At the HSE06-D3(BJ)//r²SCAN+rVV10 level, the reaction N-H* + BMe3 → N-BMe2* + CH4 (first ligand exchange) on β-Si3N4(0001) with 6.0 NH2 and 6.0 NH per nm² (1.50 nm² cell) (remark: r2SCAN+rVV10 missed its lab check on barriers) shows an E$_{a}$ (from the adsorbed state) of 1.55 eV, a ΔE$_{TS}$ (vs. separated reactants) of 0.60 eV, an E(TS) − E(adsorbed products) of 2.19 eV and an overall barrier for reaction and desorption, taken as the largest uphill energy difference from any earlier to any later state of 1.55 eV.
At the rev-vdW-DF2 on r²SCAN+rVV10 geometries level, the reaction W-O + HBr → W-Br + H-O of one molecule with one W-O bond in amorphous WO3 (at the bond with the lowest transition state found) (remark: barely checked against measurements; a learned potential made the glass; its cells are open ones, with large voids; probably about 0.2 eV too low, to judge by coupled cluster on molecules; the search is unsure in glasses with a metal; the molecule may have easier ways to react; the attacked bond doesn't fully break) shows a reaction barrier measured from the molecule's most stable state beside the bond of 0.25 eV.
At the r²SCAN+rVV10 level, the reaction AlMe3 → AlMe2* + Me* (dissociative adsorption) on unpassivated Ge(100) p(2×2) surface with buckled dimers (lateral cell area of 1.28 nm²) (remark: this method missed its lab check on barriers; no saddle was found; the barrier from the intact adsorbed state is unknown) shows an E$_{act}$, measured from the start of the reaction coordinate of 0.00 eV.
At the ωB97M-V//r²SCAN+rVV10 level, the reaction O-H* + BCl3 → O-BCl2* + HCl (first ligand exchange) on silanol-terminated SiO$_{2}$(101) in the α-cristobalite structure, α$_{OH}$ = 4.9 OH/nm² (single silanols only) (lateral cell area of 1.63 nm²) (remark: r2SCAN+rVV10 missed its lab check on barriers; a lower path may exist; other bonds change too) shows an activation barrier from the adsorbed state of 0.38 eV and an energetic span of the reaction path, desorption included (largest rise from any state to a later one) of 0.38 eV.
According to RPBE//r²SCAN+rVV10, the ligand transfer F* + SiBr4 → Br* + SiFBr3, which hands Br to a top Al atom (originally bonded to 3 O and 3 F) on F-terminated α-Al$_{2}$O$_{3}$(0001) (15.3 F/nm²) (A = 1.37 nm² per surface cell) (remark: r2SCAN+rVV10 missed its lab check on barriers; a higher saddle may lie on the way; a surface atom is also pulled from its site) has an intrinsic activation energy (relative to the adsorbed reactant) of 2.50 eV, a ΔE$_{TS}$ (relative to the separated reactants) of 2.69 eV, a reverse reaction barrier with the products still adsorbed of 0.79 eV and an effective barrier including desorption, defined as the largest rise from any state to a later state of 2.69 eV.
At the RPBE//r²SCAN+rVV10 level, the reaction PH2C(CH3)3(g) → PHC(CH3)3* + H* (dissociative adsorption; PHC(CH3)3 goes to the In atom and H to the As atom) at a threefold atom at the trench's edge and the dimer atom that it bears (bare In and bare As) on adsorbate-free InAs(001)-β2(2×4) (lateral cell area of 2.96 nm²) (remark: r2SCAN+rVV10 missed its lab check on barriers) shows an activation barrier from the adsorbed state of 1.12 eV, an energy of the transition state above the separated reactants of 0.93 eV and a reverse barrier height E$_{b}$,rev of 0.56 eV.
At the RPBE//r²SCAN+rVV10 level, the etch step CH2F2(g) → CH2F (on 1 O and 1 Zr) + F (on 2 Zr), with the surface's Zr-O parted (CH2F2 breaking its C-F bond) on pristine monoclinic ZrO$_{2}$(001) (A = 1.07 nm² per surface cell) (remark: not checked against measurements; the surface is metastable, as it has a lower form) shows an intrinsic activation energy (relative to the adsorbed reactant) of 1.26 eV, a ΔE$_{TS}$ (relative to the separated reactants) of 1.28 eV and a transition-state energy relative to the final state, E$_{TS}$ − E$_{FS}$ of 3.40 eV.
At the r²SCAN+rVV10 level, the etch step (*Si)SiI3 → *SiI + SiI2(g) (SiI2 leaving; once the site has reacted with 2 HI) on Si(100)-(2×1):H with one H per dimer atom (1.18 nm² slab model) (remark: this method missed its lab check on barriers) shows an activation energy barrier of 1.29 eV and an overall reaction barrier, taken as the greatest climb from any state to a later one on the energy profile including desorption of 1.52 eV.
According to rev-vdW-DF2//r²SCAN+rVV10, the reaction SiH4(g) + NH2* → NH(SiH3)* + H2(g) (exchange with a surface group; the two bonds swap partners) at a surface Al atom on otherwise clean AlN(10$\bar{1}$0) surface (next to an H-covered N atom, in-plane cell area 1.23 nm²) (remark: not checked against measurements; other bonds change too) has an activation barrier from the adsorbed state of 1.57 eV, an energy of the transition state above the separated reactants of 1.01 eV and a reverse activation barrier measured from the adsorbed final state of 2.03 eV.
According to HSE06-D3(BJ)//r²SCAN+rVV10, the reaction O-H* + O-Hf(NEtMe)3* → (O)2Hf(NEtMe)2* + HNEtMe (later ligand exchange; following O-H* + Hf(NEtMe)4 → O-Hf(NEtMe)3* + HNEtMe; the grafted Hf is bonded to one O and one OH of the surface) on amorphous Ta$_{2}$O$_{5}$ surface with an OH density of 4.7 nm⁻² (lateral cell area of 1.27 nm²) (remark: r2SCAN+rVV10 missed its lab check on barriers; may be largely strain; one patch of a glass that a learned potential made) has a reaction barrier starting from an intermediate, E$_{act}$ of 0.08 eV, a reverse activation barrier measured from the adsorbed final state of 1.29 eV and an energetic span of the reaction path, desorption included (largest rise from any state to a later one) of 0.92 eV.
At the r²SCAN+rVV10 level, the reaction Ti(NMe2)4 → Ti(NMe2)3* + NMe2* (dissociative adsorption) on bare Ta(110) facet (lateral cell area of 1.23 nm²) (remark: this method missed its lab check on barriers) shows an activation barrier from the adsorbed state of 0.39 eV, an energy of the transition state above the separated reactants of -3.04 eV, a reverse barrier height E$_{b}$,rev of 0.08 eV and an overall activation energy, largest rise from any state to a later one of 0.39 eV.
At the HSE06-D3(BJ)//r²SCAN+rVV10 level, the reaction AsH3(g) → AsH2* + H* (dissociative adsorption; AsH2 goes to the Ga atom and H to the As atom) at two bonded surface atoms (bare Ga and bare As) on bare (110) face of GaAs with −1.5% strain parallel to the surface (lateral cell area of 1.31 nm²) (remark: r2SCAN+rVV10 missed its lab check on barriers) shows an activation barrier from the adsorbed state of 1.27 eV, an energy of the transition state above the separated reactants of 0.44 eV and a reverse barrier height E$_{b}$,rev of 0.76 eV.
At the rev-vdW-DF2//r²SCAN+rVV10 level, the etch step CF3I(g) → CF2 (on 1 Ga) + F (on 1 Ga) + I (on 1 P) (CF3I breaking its C-I bond) on clean GaP(110) (A = 1.25 nm² per surface cell) (remark: not checked against measurements) shows an intrinsic activation energy (relative to the adsorbed reactant) of 1.19 eV, a ΔE$_{TS}$ (relative to the separated reactants) of 0.61 eV, a transition-state energy relative to the final state, E$_{TS}$ − E$_{FS}$ of 1.01 eV and an overall energy barrier (largest energy rise from any state to any later state) of 1.19 eV.
According to rev-vdW-DF2 on r²SCAN+rVV10 geometries, the reaction Si-O + NH3 → Si-NH2 + H-O of one molecule with one Si-O bond in amorphous Hf2Si2O5N2 (at one 1.61 Å bond picked for a low transition state, with the attacked Si bonded to 3 O and 1 N, and the leaving O to 1 Si and 1 Hf at an angle of 166° to the bond) (remark: barely checked against measurements; a learned potential made the glass; other bonds change too; probably about 0.2 eV too low, to judge by coupled cluster on molecules; the search is unsure in glasses with a metal; the highest of 2 saddles; includes the molecule's move from another atom, where it may react more easily; the attacked bond doesn't fully break; a higher saddle may lie on the way) has a reaction barrier measured from the molecule's most stable state beside the bond of 1.10 eV.
According to rev-vdW-DF2//r²SCAN+rVV10, the etch step CF3I(g) → CF3 (on 1 O) + I (on 2 Zn) (CF3I breaking its C-I bond) on adsorbate-free wurtzite-type ZnO(10$\bar{1}$0) (1.34 nm² slab model) (remark: not checked against measurements) has an energy barrier from the adsorbed reactants to the transition state of 1.55 eV, a ΔE$_{TS}$ vs. isolated reactants of 0.71 eV and a back-reaction barrier of 3.39 eV.
According to r²SCAN+rVV10, the reaction I* + H* → HI(g) (recombinative desorption) at facing atoms of two dimer rows (Ge-I and Sn-H) on otherwise adsorbate-free Ge(001)-(2×1) (lateral cell area of 2.56 nm²) (remark: this method missed its lab check on barriers; no saddle was found) has an activation energy barrier (E$_{a}$) of 1.59 eV.
At the r²SCAN+rVV10 level, the etch step (*Ge)(*Si)Ge(OH)2 + H2O(g) + H2O(g) → (*Si)Ge(OH)3 + *GeH + H2O(g) (H2O breaking the Ge-Ge back bond, with a second H2O as the proton's relay; once the site has reacted with 1 H2O) on hydrogen-passivated Si$_{0.5}$Ge$_{0.5}$(100)-2×1 surface with a single H bonded to every dimer atom (Ge centre, initial d(Ge–O) = 1.79, 1.80 Å, d(Ge–Si) = 2.40 Å, d(Ge–Ge) = 2.44 Å, breaking the bond initially 2.44 Å long, 1.22 nm² cell) (remark: this method missed its lab check on barriers; one random arrangement of the alloy) shows an energy barrier from the adsorbed reactants to the transition state of 2.17 eV, a ΔE$_{TS}$ vs. isolated reactants of 1.07 eV and an E(TS) − E(adsorbed products) of 1.34 eV.
According to r²SCAN+rVV10, the reaction O-H* + AsCl3 → O-AsCl2* + HCl (first ligand exchange) on hydroxylated m-HfO$_{2}$($\bar{1}$11) with 2.3 terminal and 2.3 bridging OH per nm² (lateral cell size 1.31 nm²) (remark: this method missed its lab check on barriers; the reference surface relaxed to a lower form; the surface rearranged as it relaxed) has an E$_{a}$ (from the adsorbed state) of 0.49 eV, a ΔE$_{TS}$ (vs. separated reactants) of -0.89 eV, an E(TS) − E(adsorbed products) of 0.18 eV and an overall barrier for reaction and desorption, taken as the largest uphill energy difference from any earlier to any later state of 0.71 eV.
According to rev-vdW-DF2//r²SCAN+rVV10, the etch step *GaF2 + *O + HF(g) + H2O(g) → *GaF2-F + *O-H + H2O(g) (HF splitting its H-F bond over GaF2 and O, with H2O as the proton's relay) on beta-Ga$_{2}$O$_{3}$(010) bearing 2.9 terminal F/nm² and 8.7 bridging F/nm² after fluorination (at a site with one Ga that starts bonded to F at 1.75, F at 1.99, O at 1.87, O at 1.87 and O at 2.05 Å, 1.37 nm² cell) (remark: not checked against measurements; a barrierless path may exist; a higher saddle may lie on the way; the surface is metastable, as it has a lower form) has an energy barrier from the adsorbed reactants to the transition state of 1.24 eV, a ΔE$_{TS}$ vs. isolated reactants of -1.14 eV and an overall reaction barrier, taken as the greatest climb from any state to a later one on the energy profile including desorption of 1.99 eV.
At the r²SCAN on r²SCAN+rVV10 geometries level, the reaction Ge-S + NH3 → Ge-NH2 + H-S of one molecule with one Ge-S bond in amorphous phase of GeS$_{2}$ (typical-bond average, N = 3) (remark: barely checked against measurements; a learned potential made the glass; probably about 0.2 eV too low, to judge by coupled cluster on molecules; at some sites a higher saddle may lie on the way; at some sites it includes the molecule's move from another atom, where it may react more easily) shows a reaction barrier measured from the molecule's most stable state beside the bond of 1.26 eV.